Calculated properties

compound & case & method & remark & binding energy E_b of the iridium 4f7/2 level with respect to the Fermi energy after calibration to one experimental line [eV] & Ir 4f7/2 CLS relative to the substrate component [eV] \\
\hline
clean (111) surface of iridium & surface Ir atom (bonded to 9 Ir, and to S of the adsorbate; 0.1 Å above the adsorbate-free surface's top heavy atom) beside reacted H2S (split into S (on Ir) and 2 × H (on Ir)), coverage 0.98 per nm² & PBEsol ΔSCF on r²SCAN+rVV10 geometries & other products may be lower & 60.61 & -0.19 \\